Calculations on rutile MgF2 [P42/mnm] with DD-RSH-CAM yield a calculated bandgap of 14.30 eV. Experiment gives it a band gap of 12.0 eV. Calculations on BrH4ILi2O2 [Pmm2] (uniaxially strained by +1% along [001], zero transverse strain) with DD-RSH-CAM yield a calculated bandgap of 6.43 eV.